DFT results

With transition-state theory on r2SCAN+rVV10, we obtain for the reaction OH* + Hacac → acac* + H2O (Hacac = acetylacetone (enol)) on (0001) surface of β-Si3N4 with 6.0 OH and 6.0 NH groups per square nanometre (1.50 nm² cell, gas at 10 Pa) (remark: not checked against measurements; the slab has a lower form) a Arrhenius activation energy of desorption of the gaseous product (250 °C) of 0.37 eV, a log10 of the prefactor of desorption of the gaseous product in s⁻¹ (250 °C) of 15.8 and a log10 of the rate constant of desorption of the gaseous product in s⁻¹ (250 °C) of 12.3.